Compound & Space group & Case & Theory & Remark & Result \\
\hline
Ir2InCd & P4/mmm & - & r2SCAN & - & atomic volume 16.6 Å^3/atom \\
vacancy-ordered double perovskite Cs2SnBr6 & Fm-3m & - & SCAN & - & atomic volume 36.0 Å^3/atom \\
SnHg2ZnS4 & I-42m & - & r2SCAN & - & hole effective mass (harmonic mean over directions) 0.614 m_e \\
InSbV$_2$O$_8$ & P2 & - & LDA & - & formation energy -2.03 eV atom⁻¹ \\
Gd$_2$BiO$_2$ & I4/mmm & +1% equibiaxial strain in (001) & HSE06 & - & total magnetic moment per atom 2.80 μB/atom \\
AlSi$_3$C$_3$N & Pm & - & SCAN+rVV10 & - & calculated band gap 2.98 eV \\
PtNi$_2$Ga & I-4m2 & - & LDA & - & total magnetic moment per atom 0.00 μB/atom \\
BaLaAgS$_3$ & Cmcm & -1.5% [001] uniaxial strain & r2SCAN & without LO-TO splitting & highest Γ-point phonon frequency 277 1/cm \\